Computed values

When the 2D heterostructure WTe2/TiNBr is calculated with r2SCAN+rVV10 with HSE06 band edges (remark: unreliable, as it has next to no gap; this method failed a lab check: barrier for holes), the valence band discontinuity ΔEv (positive if higher in the bottom layer) is -1.032 eV.